Simulation summary

At the HSE06 level, Ag replacing Sn (Ag_{Sn}) in Ruddlesden-Popper Ba2SnO4 (space group I4/mmm) (substitution level 1/5) shows a calculated widest gap near the Fermi level of 2.350 eV, a calculated gap between filled and empty levels of 1.299 eV, a net spin moment of the cell of 1 μB and a largest spin moment on one atom of 0.352 μB.
According to DSH, a neutral Mn vacancy in MnF2 (space group Pbcn) (24-atom cell) has a calculated widest gap near the Fermi level of 6.385 eV, a calculated gap between filled and empty levels of 6.385 eV, a net spin moment of the cell of 3 μB and a largest spin moment on one atom of 4.718 μB. As measured, undoped MnF2 (rutile, P42/mnm) has a band gap of 9.0 eV.